1. amorphous Ga-Zn oxide (Ga:Zn = 2:1), Ga atom (bonded to 4 O; 3.47 Å from the defect) at interstitial H (charge -1; as a hydroxyl; nearest metals Ga at 2.5 Å, Ga at 2.5 Å, Ga at 2.6 Å, Ga at 3.0 Å and Ga at 3.1 Å): LAK on r2SCAN geometries (remark: such values missed their lab check; a learned potential made the glass; metals trap two of the electrons; includes a lasting rearrangement of the glass; the sign means little, as η is near 1) ⁷¹Ga C_Q 14.3 MHz
2. amorphous In-Ga oxide (In:Ga = 1:2), Ga atom (bonded to 6 O; 3.69 Å from the defect) at an O vacancy holding two H (charge 0; as two H on metals; the missing O was bonded to 3 Ga; nearest metals Ga at 1.9 Å, Ga at 2.3 Å, Ga at 2.4 Å, Ga at 2.9 Å and Ga at 3.0 Å): HSE06 on r2SCAN geometries (remark: such values missed their lab check; a learned potential made the glass) ⁷¹Ga C_Q -6.6 MHz